Within hybrid DFT (HSE06), orthorhombic Si3Ge2C (space group No. 36) is found to have an energy of mixing from SiC and SiGe in the P63mc structure of 174.0 meV/atom. Within DFT (LDA), trigonal Si6Ge5C (space group No. 157) is found to have an energy of mixing from SiC and SiGe in the P63mc structure of 101.7 meV/atom.